Crystal & Space group & Functional & Result \\
\hline
CsAlH & R-3m & r2SCAN+rVV10 shifted to the HSE06 gap & refractive index perpendicular to the c axis at 589 nm 2.72; refractive index along the c axis at 589 nm 2.62 \\
KTaBr6 & #216 & HSE06 & calculated energy gap 2.72 eV \\
Ba2Sn3S8 & C2/m & r2SCAN+rVV10 shifted to the HSE06 gap & refractive index at 589 nm for light polarized at 7° to a 2.52; 589 nm index of refraction with vibration direction nearly normal to (001) 2.60; refractive index for 589 nm light polarised parallel to the b-axis 2.60 \\
Sc2MoGe2 & #127 & r2SCAN & DOS at E_F 0.37 per eV per atom \\
La2Pd2SbP & #187 & r2SCAN & abs(C_Q) for Sb 61.9 MHz; highest pure quadrupole resonance frequency of antimony 18.6 MHz; electric field gradient V_zz at P -5.10 ×10²¹ V/m²; asymmetry parameter η of the P EFG tensor 0.00 \\
MoC4O4F6 & #2 & r2SCAN+U+rVV10 & formation energy from the elements -1.54 eV per atom \\
CaRh3Ga2 & #191 & r2SCAN & reflectance at 450 nm 54 %; reflectance at 550 nm 63 %; reflectance at 633 nm 60 %; reflectance at 650 nm 61 % \\
Ba5InTe6 & #12 & HSE06 & calculated energy gap 0.48 eV \\
NaVTe2 & C2/m & r2SCAN+rVV10 & unscreened free-carrier plasma energy ħω_p 1.52 eV; minimum principal-axis bare plasma energy ħω_p,min 0.56 eV; first (lowest) plasmon energy 16.14 eV; solar absorptivity of the opaque material 69 %; visible light transmittance of a 10 nm film 53 %; width of the hyperbolic frequency range 0.00 eV \\
CoZn & #123 & r2SCAN & Co 3d orbital occupancy per atom 7.9; cobalt 3d band centre (filled states only, Fermi level at zero) -2.73 eV; Zn 3d orbital occupancy per atom 10; zinc 3d band centre (filled states only, Fermi level at zero) -7.80 eV \\
Ba5Ho8Mn4O21 & #87 & r2SCAN+U shifted to the HSE06 gap & refractive index extrapolated to infinite wavelength 2.00; electronic part of the relative permittivity (ε_el) 3.99; refractive index at 589 nm 2.04; birefringence Δn at long wavelengths 0.024; birefringence at 589 nm 0.028; Abbe number 35 \\
VPd3Pt4 & #139 & r2SCAN + spin-orbit coupling & MCA constant 0.91 MJ/m³; E_MCA 0.68 meV per magnetic atom \\